Computed values

r2SCAN meta-GGA predicts that TiGe₂ (titanium digermanide) (P6₂22) has a Ti RMS displacement per axis at 298 K of 0.065 angstrom and a Ge RMS displacement per axis at 298 K of 0.075 angstrom.

r2SCAN+U gives Na₂Mn(SO₄)₂·4H₂O (P2₁/c) a Na RMS displacement per axis at 298 K of 0.132 angstrom, a Mn RMS displacement per axis at 298 K of 0.109 angstrom, a H RMS displacement per axis at 298 K of 0.179 angstrom, a S RMS displacement per axis at 298 K of 0.101 angstrom and an O RMS displacement per axis at 298 K of 0.132 angstrom.

r2SCAN+U gives VMgLa₂O₆ (P2₁/c) a La RMS displacement per axis at 298 K of 0.074 angstrom, a Mg RMS displacement per axis at 298 K of 0.066 angstrom, a V RMS displacement per axis at 298 K of 0.060 angstrom and an O RMS displacement per axis at 298 K of 0.083 angstrom.

r2SCAN meta-GGA gives HoAlO3 (Pnma) a Ho RMS displacement per axis at 298 K of 0.059 angstrom, an Al RMS displacement per axis at 298 K of 0.055 angstrom and an O RMS displacement per axis at 298 K of 0.065 angstrom.

r2SCAN meta-GGA gives NZP-type potassium zirconium phosphate a K RMS displacement per axis at 298 K of 0.202 angstrom, a Zr RMS displacement per axis at 298 K of 0.067 angstrom, a P RMS displacement per axis at 298 K of 0.074 angstrom and an O RMS displacement per axis at 298 K of 0.121 angstrom.

r2SCAN meta-GGA gives layered RhLiO₂ a Li RMS displacement per axis at 298 K of 0.145 angstrom, a Rh RMS displacement per axis at 298 K of 0.059 angstrom and an O RMS displacement per axis at 298 K of 0.076 angstrom.

r2SCAN meta-GGA gives MgCr₂S₄ (magnesium thiochromite) (Fd3̄m) a Mg RMS displacement per axis at 298 K of 0.091 angstrom, a Cr RMS displacement per axis at 298 K of 0.077 angstrom and a S RMS displacement per axis at 298 K of 0.083 angstrom.

r2SCAN meta-GGA predicts that Li9NS3 (Pm-3m) has a Li RMS displacement per axis at 298 K of 0.127 angstrom, a N RMS displacement per axis at 298 K of 0.083 angstrom and a S RMS displacement per axis at 298 K of 0.090 angstrom.

r2SCAN+U predicts that K2FeF5 (Pnma) has a K RMS displacement per axis at 298 K of 0.136 angstrom, a Fe RMS displacement per axis at 298 K of 0.093 angstrom and a F RMS displacement per axis at 298 K of 0.147 angstrom.

r2SCAN meta-GGA gives KYbSiS4 (P21) a K RMS displacement per axis at 298 K of 0.171 angstrom, an Yb RMS displacement per axis at 298 K of 0.105 angstrom, a Si RMS displacement per axis at 298 K of 0.102 angstrom and a S RMS displacement per axis at 298 K of 0.116 angstrom.

r2SCAN meta-GGA gives Lu₃Gd₅O₁₂ (I2₁2₁2₁) a Gd RMS displacement per axis at 298 K of 0.063 angstrom, a Lu RMS displacement per axis at 298 K of 0.064 angstrom and an O RMS displacement per axis at 298 K of 0.076 angstrom.

r2SCAN+rVV10 gives SnBa₂Se₃F₂ (Pnma) a Ba RMS displacement per axis at 298 K of 0.098 angstrom, a Sn RMS displacement per axis at 298 K of 0.103 angstrom, a Se RMS displacement per axis at 298 K of 0.111 angstrom and a F RMS displacement per axis at 298 K of 0.115 angstrom.

r2SCAN meta-GGA gives rorisite (calcium fluorochloride) a Ca RMS displacement per axis at 298 K of 0.096 angstrom, a Cl RMS displacement per axis at 298 K of 0.107 angstrom and a F RMS displacement per axis at 298 K of 0.098 angstrom.

r2SCAN meta-GGA gives GaLa₂SbO₇ (Imma) a La RMS displacement per axis at 298 K of 0.079 angstrom, a Ga RMS displacement per axis at 298 K of 0.069 angstrom, a Sb RMS displacement per axis at 298 K of 0.053 angstrom and an O RMS displacement per axis at 298 K of 0.076 angstrom.

r2SCAN meta-GGA gives SnMnAg₂S₄ (I4̄) an Ag RMS displacement per axis at 298 K of 0.189 angstrom, a Mn RMS displacement per axis at 298 K of 0.134 angstrom, a Sn RMS displacement per axis at 298 K of 0.114 angstrom and a S RMS displacement per axis at 298 K of 0.132 angstrom.

r2SCAN meta-GGA gives AlTa₄C₃ MAX phase a Ta RMS displacement per axis at 298 K of 0.048 angstrom, an Al RMS displacement per axis at 298 K of 0.082 angstrom and a C RMS displacement per axis at 298 K of 0.057 angstrom.

r2SCAN meta-GGA predicts that CaZr4(PO4)6 (R-3) has a Ca RMS displacement per axis at 298 K of 0.118 angstrom, a Zr RMS displacement per axis at 298 K of 0.069 angstrom, a P RMS displacement per axis at 298 K of 0.075 angstrom and an O RMS displacement per axis at 298 K of 0.118 angstrom.

r2SCAN meta-GGA predicts that Al₂Mg₃N₄ (C2/c) has a Mg RMS displacement per axis at 298 K of 0.078 angstrom, an Al RMS displacement per axis at 298 K of 0.060 angstrom and a N RMS displacement per axis at 298 K of 0.067 angstrom.

r2SCAN meta-GGA gives FeLaSi (P4/nmm) a La RMS displacement per axis at 298 K of 0.092 angstrom, a Fe RMS displacement per axis at 298 K of 0.100 angstrom and a Si RMS displacement per axis at 298 K of 0.096 angstrom.

r2SCAN meta-GGA predicts that NdB₄ (neodymium tetraboride) (P4/mbm) has a Nd RMS displacement per axis at 298 K of 0.057 angstrom and a B RMS displacement per axis at 298 K of 0.061 angstrom.

r2SCAN meta-GGA predicts that BiY₃O₇ (Cmcm) has an Y RMS displacement per axis at 298 K of 0.071 angstrom, a Bi RMS displacement per axis at 298 K of 0.054 angstrom and an O RMS displacement per axis at 298 K of 0.085 angstrom.

r2SCAN+rVV10 gives PdRb₂Se₂ (Immm) a Rb RMS displacement per axis at 298 K of 0.141 angstrom, a Pd RMS displacement per axis at 298 K of 0.102 angstrom and a Se RMS displacement per axis at 298 K of 0.115 angstrom.

r2SCAN+rVV10 gives Fr2LiBiBr6 (Fm-3m) a Fr RMS displacement per axis at 298 K of 0.173 angstrom, a Li RMS displacement per axis at 298 K of 0.200 angstrom, a Bi RMS displacement per axis at 298 K of 0.119 angstrom and a Br RMS displacement per axis at 298 K of 0.176 angstrom.

r2SCAN+U predicts that NiGeSbO6 (P-31c) has a Ni RMS displacement per axis at 298 K of 0.073 angstrom, a Ge RMS displacement per axis at 298 K of 0.064 angstrom, a Sb RMS displacement per axis at 298 K of 0.061 angstrom and an O RMS displacement per axis at 298 K of 0.076 angstrom.

r2SCAN meta-GGA predicts that Y₃Sb₅O₁₂ (I4̄3m) has an Y RMS displacement per axis at 298 K of 0.080 angstrom, a Sb RMS displacement per axis at 298 K of 0.077 angstrom and an O RMS displacement per axis at 298 K of 0.093 angstrom.

r2SCAN meta-GGA predicts that Eu₃RbF₁₀ (Fm3̄m) has a Rb RMS displacement per axis at 298 K of 0.133 angstrom, a Eu RMS displacement per axis at 298 K of 0.076 angstrom and a F RMS displacement per axis at 298 K of 0.118 angstrom.

r2SCAN meta-GGA predicts that NbZrP (Pnma) has a Zr RMS displacement per axis at 298 K of 0.059 angstrom, a Nb RMS displacement per axis at 298 K of 0.053 angstrom and a P RMS displacement per axis at 298 K of 0.063 angstrom.

r2SCAN+rVV10 gives BiAl₂As (I4̄2d) an Al RMS displacement per axis at 298 K of 0.104 angstrom, a Bi RMS displacement per axis at 298 K of 0.100 angstrom and an As RMS displacement per axis at 298 K of 0.094 angstrom.

r2SCAN+rVV10 predicts that Cu2CdSnTeSe3 (Cm) has a Cu RMS displacement per axis at 298 K of 0.145 angstrom, a Cd RMS displacement per axis at 298 K of 0.137 angstrom, a Sn RMS displacement per axis at 298 K of 0.109 angstrom, a Te RMS displacement per axis at 298 K of 0.115 angstrom and a Se RMS displacement per axis at 298 K of 0.115 angstrom.

r2SCAN meta-GGA predicts that TaTlS₃ (Pnma) has a Tl RMS displacement per axis at 298 K of 0.192 angstrom, a Ta RMS displacement per axis at 298 K of 0.117 angstrom and a S RMS displacement per axis at 298 K of 0.113 angstrom.

r2SCAN meta-GGA gives kurgantaite (SrCaB₅O₉Cl·H₂O) a Sr RMS displacement per axis at 298 K of 0.113 angstrom, a Ca RMS displacement per axis at 298 K of 0.093 angstrom, a H RMS displacement per axis at 298 K of 0.174 angstrom, a B RMS displacement per axis at 298 K of 0.074 angstrom, an O RMS displacement per axis at 298 K of 0.090 angstrom and a Cl RMS displacement per axis at 298 K of 0.130 angstrom.

r2SCAN meta-GGA predicts that Y₂O₄ (C2/m) has an Y RMS displacement per axis at 298 K of 0.065 angstrom and an O RMS displacement per axis at 298 K of 0.078 angstrom.